Calculated properties

1. Na2Mg2AsP [No. 115]: PET-OMAD-S (machine-learned potential) E_form -0.52 eV per atom
2. CsGeBiI6 [No. 149]: PET-OMAD-S (machine-learned potential) G_Hill 2.83 GPa, polycrystalline Young's modulus (Hill) 7.68 GPa, stiffness matrix element C11 15.70 GPa, stiffness matrix element C12 8.79 GPa, stiffness matrix element C13 7.51 GPa, stiffness matrix element C33 7.91 GPa